Computed values

According to rev-vdW-DF2, zavaritskite (BiOF) in P4/nmm has a formation energy per atom of -1.93 eV/atom.